Simulation summary

| formula | symmetry | system | method | remark | result |
|---|---|---|---|---|---|
| planar-constrained hexagonal h-GaN with 12.5% of the cations replaced by Ca and 12.5% by Hf | - | fully relaxed Ga36Ca6Hf6N48 supercell, one special quasi-random structure | LDA | not checked against measurements | energy relative to the wurtzite phase 262.7 meV per formula unit |
| Mo | Im-3m | slip by 1/2[1-11] on (110), under 2% compressive biaxial strain in the plane | r2SCAN | - | slip vector length 2.674 Å |
| free pair of neutral nitrogen and sodium atoms | - | lowest-energy state found, with respect to the isolated atoms | scalar-relativistic LDA | not checked against measurements | interaction energy (0.7 Å apart) 70.21 eV; interaction energy (0.8 Å apart) 42.78 eV; interaction energy (0.9 Å apart) 27.41 eV; interaction energy (1 Å apart) 18.28 eV; interaction energy (1.1 Å apart) 12.44 eV; interaction energy (1.2 Å apart) 8.477 eV |
| solid Zn2(C6H10NS2)4 (C6H10NS2 has SMILES S=C([S-])N1CCCCC1) | - | molecular solid, P-1, 1 f.u. per primitive cell | rev-vdW-DF2 | - | mean Zn-S bond length 2.367 Å; shortest intermolecular S-H contact 2.69 Å; shortest intermolecular S-C contact 3.41 Å; shortest intermolecular H-H contact 2.23 Å; shortest intermolecular Zn-C contact 4.05 Å |